Simulation summary

PBEsol gives Rb2NaAsBr2Cl4 in I4/mmm (on the lattice of Cs2NaAsBr2Cl4) (remark: without LO-TO splitting) an ω_max(Γ) of 258 cm⁻¹. HSE06 gives CuPt in P4/nmm (remark: without LO-TO splitting) an ω_max(Γ) of 238 cm⁻¹.